DFT results

| Formula | Symmetry | System | Theory | Remark | Result |
|---|---|---|---|---|---|
| Rh8Sn | #139 | - | hybrid DFT (HSE06) | doubtful: it includes the strain energy of another functional's geometry | E_form -0.12 eV/atom |
| CoNiAs | #62 | - | hybrid DFT (HSE06) | - | theoretical energy gap 0.00 eV |
| Ge6SiC | R3m | (11-20) surface, 7.6 Å film | DFT (PBEsol) | - | surface energy per unit area 0.82 J/m2 |
| CaAg | #221 | - | hybrid DFT (HSE06) | - | mean density of states in a window of roughly ±0.4 eV centred on E_F 0.578 states/eV per atom |
| Pt2Ni3 | I4/mmm | Ga substituting for Pt, 1 in 10 | hybrid DFT (HSE06) | doubtful: the cells may be in different spin or electronic states, so their differences needn't come from the stated change | mean density of states in a window of roughly ±0.4 eV centred on E_F 0.331 states/eV per atom; degree of spin polarisation around E_F -19.14 %; total magnetic moment per cell 16.66 Bohr magnetons; maximum local spin moment 1.210 Bohr magnetons |
| Ca6NiAs2 | #189 | - | DFT (PBEsol) | - | bulk modulus 42 GPa |
| (10-10)-oriented BaCoO2 surface | #152 | 6.6 Å thick | DFT (r2SCAN) | - | total magnetic moment per atom 0.75 μB per atom |
| IrAlF6 | R-3 | (10-10) surface, 7.1 Å film | hybrid DFT (HSE06) | - | nearest-neighbor distance averaged over all atoms 1.791 Å; film thickness (nucleus to nucleus) 8.351 Å; smallest interatomic separation 1.619 Å |
| Ba2AgZn3 | #69 | Cd-for-Ag substitution, 1/4 substitution | PET-MAD-S 1.6 (machine-learned potential) | - | substitutional energy 0.04 eV |
| Pt7Cu | #225 | Sn-for-Pt substitution (next to 2 Cu and 10 Pt), 1/28 substitution | hybrid DFT (HSE06) | doubtful | substitutional energy -1.73 eV |
| TiCo2NiSi2 | #31 | - | PBEsol+DMFT | - | maximum PM-phase persistent d-shell moment 0.169 Bohr magnetons; instantaneous d-shell moment (maximum over sites) 1.601 Bohr magnetons; quasiparticle mass enhancement 1.304 |
| Mg4Cu5Zn | P4/mmm | neutral Mg-on-Zn antisite, 40-atom cell, from the pure elements | DFT (PBEsol) | - | E_form 0.09 eV |
| La2ZrRh4Sb3 | #115 | neutral Zr on the Rh site (site 3 of 3), vs. pure elements, 30 atoms/cell | DFT (PBEsol) | - | E_form 3.03 eV |
| Si3CGe2 | #8 | neutral interstitial Ge, vs. pure elements, 36 atoms/cell | DFT (LDA) | doubtful: it includes the strain energy of another functional's geometry | E_form 2.26 eV |
| Mg2C | Fm-3m | (110) surface, 3.8 Å film | TASK | - | ionization potential 3.10 eV |
| (010)-oriented SrSn2Te3 surface | #12 | 13.7 Å thick | HISS | - | theoretical energy gap 0.49 eV |
| In4GaAl3N8 | Pm | neutral Al interstitial, 32-atom cell, from the pure elements | DFT (r2SCAN) | - | E_form 3.93 eV |
| V2MnSn3Si3 | #5 | - | DFT (PBEsol) | - | mass per unit volume 7.096 g/cc; nearest-neighbor distance averaged over all atoms 2.638 Å; unit-cell parameter a 4.841 Å; unit-cell parameter b 8.446 Å; c-axis length 6.836 Å; conventional unit cell angle β 90.42 deg |
| Sr2CaAu2 | P4/mbm | (100) surface, 12.1 Å film | MS-PBEl | doubtful: it includes the strain energy of another functional's geometry | surface energy per unit area 0.59 J/m2 |
| HgTlCl | - | (100)-cut slab, thickness ≈ 9 Å, indices referred to the ordered cell, Br substituted for the outermost Cl | HISS | - | ionization potential 5.31 eV |
| (100)-oriented Hf2TaSi2 surface | #127 | 10.2 Å thick | hybrid DFT (HSE06) | - | theoretical energy gap 0.00 eV |
| Li2AlGaSe4 | #5 | - | hybrid DFT (HSE06) | - | volume 23.3 Å³ per atom |
| Mg5Zn3O8 | P2/m | Li substituting for Mg (site 2 of 3), 1 in 10 | HISS | - | theoretical widest band gap in the vicinity of the Fermi level 5.376 eV; total magnetic moment per cell 1 Bohr magnetons; maximum local spin moment 0.167 Bohr magnetons |
| Al4CO4 (aluminium tetraoxycarbide) | #36 | Te-for-Al substitution (site 3 of 3), 1/24 substitution | hybrid DFT (HSE06) | - | unit-cell parameter a 5.780 Å; unit-cell parameter b 8.538 Å; c-axis length 9.158 Å; mean distance between the dopant and its 4 nearest neighbours 2.230 Å; change in average atomic volume 1.292 % |
| Mg3ZnAl3Ge2 | P-62m | (10-10) surface, 17.5 Å film | DFT (LDA) | doubtful: it includes the strain energy of another functional's geometry | surface energy per unit area 0.97 J/m2 |
| carlfriesite (CaTe3O8) | - | P-for-O substitution (site 2 of 4), 1/16 substitution | DFT (PBEsol) | - | total magnetic moment per cell 1 Bohr magnetons; maximum local spin moment 0.159 Bohr magnetons |
| Rh2CuSi | #225 | - | optB86b-vdW | - | mean density of states in a window of roughly ±0.4 eV centred on E_F 0.451 states/eV per atom |
| Ca2VO4 | - | (010)-cut slab, thickness ≈ 14 Å, indices referred to the ordered cell, Pb substituted for the outermost Ca | DFT (PBEsol) | - | mean density of states in a window of roughly ±0.2 eV centred on E_F 0.303 states/eV per atom; degree of spin polarisation around E_F 83.44 %; maximum local spin moment 0.780 Bohr magnetons |
| ZrMoSe3Te | P3m1 | - | LAK | - | mean density of states in a window of roughly ±0.4 eV centred on E_F 0.350 states/eV per atom |
| In3Al2P5 | #8 | Pb-for-Al substitution (site 1 of 2), 1/6 substitution | DFT (r2SCAN) | - | substitutional energy 2.00 eV |
| Rb4Zn2PbSn | Amm2 | - | r2SCAN+rVV10 | - | theoretical widest band gap in the vicinity of the Fermi level 0.606 eV; theoretical HOMO-LUMO energy gap ΔE_HL 0.606 eV |
| Zn2Ga3Al3 | #12 | - | hybrid DFT (HSE06) | - | theoretical energy gap 0.00 eV |